According to HSE06 hybrid DFT, a (100)-oriented orthorhombic Br3ClGeRb2 surface (Immm) (d_slab = 12.9 Å) has an average nearest-neighbour interatomic distance of 2.898 Å, a film thickness measured between the outermost atomic centers of 10.61 Å and a min. internuclear distance of 2.435 Å.
According to HSE06+D3, a freestanding sheet of monoclinic In2Te5 (C2/m) (2-layer-thick film) has an average nearest-neighbour interatomic distance of 2.802 Å, a geometric thickness (center to center of the outermost atoms) of 10.93 Å and an average interlayer spacing of 6.893 Å.
According to r2SCAN meta-GGA, the (10-11) surface of Sc4S (R-3m) (11.7 Å film) has an average nearest-neighbour interatomic distance of 2.757 Å, a film thickness measured between the outermost atomic centers of 10.45 Å and a min. internuclear distance of 2.527 Å.
At the DFT (PBEsol) level, the (11-20) surface of CoNiCu6 (R3m) (5.0 Å film) shows an average nearest-neighbour interatomic distance of 2.405 Å, a film thickness measured between the outermost atomic centers of 3.621 Å and a min. internuclear distance of 2.303 Å.
At the DFT (PBEsol) level, a (001)-oriented orthorhombic Bi2CaSn2 surface (Cmcm) (d_slab = 4.6 Å) shows an average nearest-neighbour interatomic distance of 3.086 Å, a film thickness measured between the outermost atomic centers of 3.922 Å and a min. internuclear distance of 3.004 Å.
At the DFT (PBEsol) level, a (101) film of Sc3Ru2Pt (about 12 Å thick ({310} on the underlying cubic axes), with Rh for the outermost Ru) shows an average nearest-neighbour interatomic distance of 2.663 Å, a geometric thickness (center to center of the outermost atoms) of 10.84 Å and a first-neighbor distance from a substitutional site to the film's host atoms of 2.522 Å.
According to DFT (PBEsol), a (10-10)-oriented rhombohedral BaCa6 surface (R-3) (d_slab = 9.5 Å) has an average nearest-neighbour interatomic distance of 3.666 Å, a film thickness measured between the outermost atomic centers of 7.991 Å and a min. internuclear distance of 3.622 Å.
At the DFT (PBEsol) level, a (110) slab of CaCuGaLa (around 10 angstroms thick, outermost calcium swapped out for barium) shows an average nearest-neighbour interatomic distance of 2.948 Å, a geometric thickness (center to center of the outermost atoms) of 9.431 Å and a first-neighbor distance from a substitutional site to the film's host atoms of 3.310 Å.
According to r2SCAN meta-GGA, the (001) surface of Ba2AuO4 (I4/mmm) (12.9 Å film) has an average nearest-neighbour interatomic distance of 2.241 Å, a film thickness measured between the outermost atomic centers of 10.58 Å and a min. internuclear distance of 2.031 Å.
At the r2SCAN meta-GGA level, a (0001)-oriented rhombohedral Cu2Mg4Zn surface (R-3m) (d_slab = 21.1 Å) shows an average nearest-neighbour interatomic distance of 2.680 Å, a film thickness measured between the outermost atomic centers of 19.57 Å and a min. internuclear distance of 2.641 Å.
According to r2SCAN meta-GGA, a (100)-oriented monoclinic Ag4Pt7 surface (C2/m) (d_slab = 8.9 Å) has an average nearest-neighbour interatomic distance of 2.736 Å, a film thickness measured between the outermost atomic centers of 8.135 Å and a min. internuclear distance of 2.700 Å.
At the r2SCAN meta-GGA level, the (100) surface of Ca2AgCu2 (C2/c) (14.2 Å film) shows an average nearest-neighbour interatomic distance of 2.686 Å, a film thickness measured between the outermost atomic centers of 12.44 Å and a min. internuclear distance of 2.469 Å.
At the DFT (PBEsol) level, a (110)-oriented orthorhombic CoFeNi3 surface (Cmcm) (d_slab = 13.8 Å) shows an average nearest-neighbour interatomic distance of 2.415 Å, a film thickness measured between the outermost atomic centers of 13.22 Å and a min. internuclear distance of 2.345 Å.
According to r2SCAN meta-GGA, a (11-20)-oriented rhombohedral AlCuSe2 surface (R3m) (d_slab = 5.9 Å) has an average nearest-neighbour interatomic distance of 2.338 Å, a film thickness measured between the outermost atomic centers of 4.641 Å and a min. internuclear distance of 2.283 Å.
At the HSE06 hybrid DFT level, a (010)-oriented orthorhombic Al2AsSb surface (Pmc2_1) (d_slab = 7.2 Å) shows an average nearest-neighbour interatomic distance of 2.514 Å, a film thickness measured between the outermost atomic centers of 5.331 Å and a min. internuclear distance of 2.471 Å.
At the r2SCAN meta-GGA level, the (010) surface of NaCdAs (Pnma) (8.9 Å film) shows an average nearest-neighbour interatomic distance of 2.759 Å, a film thickness measured between the outermost atomic centers of 6.918 Å and a min. internuclear distance of 2.609 Å.
According to DFT (PBEsol), a (100) slab of AlGaLaZn2 (t_film ≈ 10 Å, surface ∥ parent {100}_tet, In replacing the outermost Al) has an average nearest-neighbour interatomic distance of 2.664 Å, a geometric thickness (center to center of the outermost atoms) of 9.160 Å and a first-neighbor distance from a substitutional site to the film's host atoms of 2.738 Å.
At the r2SCAN meta-GGA level, a (10-10)-oriented hexagonal Au2Cu3In surface (P-62m) (d_slab = 17.0 Å) shows an average nearest-neighbour interatomic distance of 2.572 Å, a film thickness measured between the outermost atomic centers of 16.46 Å and a min. internuclear distance of 2.468 Å.
According to HSE06 hybrid DFT, the (001) surface of K2MgGeSe4 (I-42m) (10.0 Å film) has an average nearest-neighbour interatomic distance of 2.616 Å, a film thickness measured between the outermost atomic centers of 9.449 Å and a min. internuclear distance of 2.333 Å.
At the r2SCAN meta-GGA level, a (010)-oriented monoclinic AlCo2NiPt2 surface (C2/m) (d_slab = 5.5 Å) shows an average nearest-neighbour interatomic distance of 2.466 Å, a film thickness measured between the outermost atomic centers of 3.730 Å and a min. internuclear distance of 2.410 Å.
According to r2SCAN meta-GGA, a (010)-oriented orthorhombic MgN5Ti4 surface (Immm) (d_slab = 4.2 Å) has an average nearest-neighbour interatomic distance of 2.031 Å, a film thickness measured between the outermost atomic centers of 2.464 Å and a min. internuclear distance of 1.949 Å.
At the DFT (PBEsol) level, a (11-20) slab of CaGaRhSr (roughly 11 angstroms thick, using the ordered phase's crystallographic axes, outermost gallium atoms replaced by aluminum) shows an average nearest-neighbour interatomic distance of 2.699 Å, a geometric thickness (center to center of the outermost atoms) of 8.659 Å and a first-neighbor distance from a substitutional site to the film's host atoms of 2.393 Å.
At the r2SCAN meta-GGA level, a (100)-oriented monoclinic BaBiGePt2 surface (P2_1/m) (d_slab = 4.8 Å) shows an average nearest-neighbour interatomic distance of 2.648 Å, a film thickness measured between the outermost atomic centers of 2.930 Å and a min. internuclear distance of 2.458 Å.
At the r2SCAN meta-GGA level, a (11-20)-oriented rhombohedral PdSe2Sn surface (R-3m) (d_slab = 7.9 Å) shows an average nearest-neighbour interatomic distance of 2.598 Å, a film thickness measured between the outermost atomic centers of 5.987 Å and a min. internuclear distance of 2.548 Å.